TiN (100), bare, MoCl5 adsorbed on a full inhibitor layer of methanesulfonic acid (bound by MeSO3H → CH3SO3* + ½ H2; 5.6 per nm²), less one molecule per cell,, 1.78 nm² cell by transition-state theory on rev-vdW-DF2//r2SCAN+rVV10 (remark: not checked against measurements; each molecule is taken to wait as the bound ion; the adsorbed precursor is ionized, so this holds only at about one per cell; with estimated vibrations) => Arrhenius activation energy of molecular desorption (400 °C) 0.95 eV, log10 of the rate constant of molecular desorption in s⁻¹ (250 °C) 7.7, log10 of the rate constant of molecular desorption in s⁻¹ (400 °C) 9.7, log10 of the rate constant of molecular desorption in s⁻¹ (550 °C) 11.0
bare W(110), reaction Hf(NMe2)4 → C8H23HfN4* + H* (by C-H scission; Hf(NMe2)4 = tetrakis(dimethylamido)hafnium) at a full inhibitor layer of (dimethylamino)dimethyl(octyl)silane (bound by SiMe2(nOct)(NMe2) → SiC11H26N* + CH3*; 1.3 per nm²), less one molecule per cell,, 1.48 nm² cell, gas at 10 Pa by transition-state theory on optB88-vdW//r2SCAN+rVV10 (remark: not checked against measurements; with estimated vibrations) => Arrhenius activation energy of the reaction from the adsorbed state (250 °C) 0.43 eV, log10 of the rate constant of the reaction from the adsorbed state in s⁻¹ (250 °C) 4.3, log10 of the reverse rate constant in s⁻¹ (250 °C) -4.2, log10 of the reaction probability per collision (250 °C) -3.1
bare Cu(111), reaction [C6H13S]* + Ru(tmm)(CO)3 → [C6H13S]Ru(tmm)(CO)2* + CO (Ru(tmm)(CO)3 = tricarbonyl(trimethylenemethane)ruthenium) at a full inhibitor layer of hexanethiol (bound by HexSH → C6H13S* + ½ H2; 6.1 per nm²), 1.48 nm² cell, gas at 10 Pa by transition-state theory on r2SCAN+rVV10 (remark: not checked against measurements; a structure isn't fully relaxed; from a constrained structure, not a true saddle; its electronic state is in doubt; with estimated vibrations) => log10 of the prefactor of the reaction from the adsorbed state in s⁻¹ (250 °C) 12.6, log10 of the rate constant of the reaction from the adsorbed state in s⁻¹ (250 °C) -76.7
amorphous Si3N4 with 4.3 NH2 and 4.3 NH per nm², reaction C11H19O2* + H2O → Hthd + OH* at a full inhibitor layer of 2,2,6,6-tetramethyl-3,5-heptanedione (enol) (bound by Hthd + NH2* → C11H19O2* + NH3; 1.7 per nm²), 1.16 nm² cell, gas at 10 Pa by transition-state theory on HSE06-D3(BJ)//r2SCAN+rVV10 (remark: r2SCAN+rVV10 missed its lab check on layers' densities and losses; crowded by its periodic images; its edge-sharing tetrahedra may be unusually reactive; one patch of a glass that a learned potential made; the slab has a lower form) => log10 of the net rate per site in s⁻¹, ignoring competing reactions (150 °C) -8.0, log10 of the net rate per site in s⁻¹, ignoring competing reactions (250 °C) -6.6, log10 of the net rate per site in s⁻¹, ignoring competing reactions (350 °C) -5.7, log10 of the net rate per site in s⁻¹, ignoring competing reactions (450 °C) -5.0
a-HfO2 with an OH site density of 6.7 sites/nm², reaction Hf(NMe2)4 → HfC8H24N4(H)* (in which the surface's O-H bond parts, with what it took from the surface in brackets; Hf(NMe2)4 = tetrakis(dimethylamido)hafnium) at a full inhibitor layer of butanoic acid (bound by nPrCOOH + OH* → C4H7O2* + H2O; 5.0 per nm²), 1.19 nm² cell by r2SCAN+rVV10 (remark: a surface atom is drawn up, over an unknown barrier; an unconfirmed saddle; one patch of a glass that a learned potential made) => reacting N-H distance at the transition state 1.03 Å, reacting O-H distance at the transition state 2.25 Å
Ru(0001) surface with a full monolayer of hydrogen adsorbed at fcc sites, reaction Ru(dmbd)(CO)3 → Ru(dmbd)(CO)2* + CO* (Ru(dmbd)(CO)3 = tricarbonyl(2,3-dimethylbutadiene)ruthenium), 1.01 nm² cell by rev-vdW-DF2//r2SCAN+rVV10 (remark: r2SCAN+rVV10 missed its lab check on barriers; the saddle may be that of another motion) => activation barrier (from the adsorbed state) 1.02 eV, transition-state energy (relative to the separated reactants) 0.46 eV
a-SiO2 with an OH site density of 4.1 sites/nm², HfCl4 adsorbed on a full inhibitor layer of phenol (bound by phenol + OH* → C6H5O* + H2O; 4.1 per nm²), less one molecule per cell,, 1.45 nm² cell, gas at 10 Pa by transition-state theory on r2SCAN+rVV10 (remark: not checked against measurements; one patch of a glass that a learned potential made; the slab has a lower form; with estimated vibrations) => log10 of the equilibrium fractional coverage by the intact molecule, ignoring reactions (250 °C) -7.4